When Ga2Li2SSe3 in P3m1 is calculated with PBE+D3(BJ), the energy of formation is -0.59 eV/atom.

Experimentally, Nb2O5 (phase not stated) has a formation enthalpy of -2.869 eV/atom (298 K). We ran PBE+D2 on Nb2O5 in C2/m (remark: doubtful: it relaxed to a cell whose proportions differ from the given one's by over 8%) and found that its energy of formation is -2.54 eV/atom.

When Co3MoRu2 in P3m1 is calculated with DFT-PBE (remark: doubtful: it includes the strain energy of another functional's geometry), the energy of formation is 0.21 eV/atom.

We ran PBE+U on F12Fe3MgRb4 in C222 and found that its energy of formation is -2.98 eV/atom.

When Hf3O8Sn in Amm2 is calculated with DFT-PBE (remark: doubtful: it includes the strain energy of another functional's geometry), the energy of formation is -3.00 eV/atom.

When C4NbTa3 in P-6m2 is calculated with LAK (remark: doubtful: it includes the strain energy of another functional's geometry), the energy of formation is -0.51 eV/atom.

When GeSi4Sn5 in Imm2 is calculated with DFT (LDA), the energy of formation is 0.11 eV/atom.

When VSnSe4 in P3m1 is calculated with DFT-r2SCAN (remark: doubtful: it includes the strain energy of another functional's geometry), the energy of formation is -0.55 eV/atom.

When Nb4Pb3S16Sr3 in C2/m is calculated with r2SCAN+rVV10 (remark: doubtful: it includes the strain energy of another functional's geometry), the energy of formation is -1.23 eV/atom.

When InAlSb2 in P-4m2 is calculated with SevenNet-l3i5 (machine-learned potential), the energy of formation is -0.14 eV/atom.

We ran DFT-PBEsol on InO3Sc in R32 and found that its energy of formation is -2.59 eV/atom.

When KLaO6Sn2 in Amm2 is calculated with SevenNet-0+D3(BJ) (machine-learned potential), the energy of formation is -2.26 eV/atom.

When CoGe4Ni3 in R3 is calculated with DFT (LDA) (remark: doubtful: it includes the strain energy of another functional's geometry), the energy of formation is -0.15 eV/atom.

When CNNbTi in P4/mmm is calculated with DFT-PBEsol, the energy of formation is -1.24 eV/atom.

When Al4As3P in P-43m is calculated with DFT-PBEsol, the energy of formation is -0.47 eV/atom.

When O4Pb3Sn in Imma is calculated with DFT (LDA) (remark: doubtful: it includes the strain energy of another functional's geometry), the energy of formation is -1.36 eV/atom.

When Hg2SSe in P-4m2 is calculated with PET-MAD-S 1.6 (machine-learned potential), the energy of formation is -0.24 eV/atom.

When Au2O3Cl in R-3m is calculated with DFT-PBE (remark: doubtful: it includes the strain energy of another functional's geometry), the energy of formation is 0.23 eV/atom.

We ran MACE-MPA-0 (machine-learned potential) on FeGe2Ru3Zn2 in I4mm and found that its energy of formation is -0.08 eV/atom.

We ran DFT-PBEsol on Ag10KY in P6/mmm and found that its energy of formation is -0.02 eV/atom.

When InS4SnTa2 in P-6m2 is calculated with PET-MAD-S 1.6 (machine-learned potential), the energy of formation is -1.00 eV/atom.

When AlGaIn4N6 in Cm is calculated with PET-OMAD-S (machine-learned potential), the energy of formation is -0.30 eV/atom.

We ran PBE+U on F6FeMnNa2 in P4/mbm and found that its energy of formation is -2.84 eV/atom.

We ran rev-vdW-DF2 on AsBaClMn in Cm and found that its energy of formation is -1.06 eV/atom.